Simulation summary

According to PBEsol on r2SCAN geometries, Ir_Pd substitutional defect in amorphous Pd80Si20 (mean over sites) (remark: not checked against measurements; a learned potential made the glass; some hops don't start from their lowest state; some hops differ from the host atom's; sites were chosen for an easy hop of the host's atom) has a defect-pair binding energy with a neighbouring V_Pd (positive: attractive, negative: repulsive) of -0.13 eV.